Calculated properties

| Compound | System | Functional | Remark | Result |
|---|---|---|---|---|
| V_O near the a-HfO₂/a-In₃GaZn₂O₈ interface | 1.7 Å from interface 1 in a-In₃GaZn₂O₈, coordinated by 1 Ga, 2 In and 1 Zn | TASK | one site in one model; a metastable level in HSE06; the glass itself may hold the carrier; a nearby site is lower; a lower state of another sort isn't counted; a lower structure may be missing; the same calculation in HSE06 missed its lab check | (+2/+1) charge transition level above the VBM of amorphous In₃GaZn₂O₈ 1.51 eV |
| an O vacancy near the interface of amorphous Al2O3 on amorphous In3GaZn2O8 | 1.3 Å into the amorphous Al2O3 from interface 1 | TASK | one site in one model; one charge is only metastable; a nearby site is lower; a lower state of another sort isn't counted; a lower structure may be missing; the same calculation in HSE06 missed its lab check | (+2/+1) charge transition level above the VBM of amorphous In₃GaZn₂O₈ 2.65 eV; (+2/0) charge transition level above the VBM of amorphous In₃GaZn₂O₈ 2.28 eV |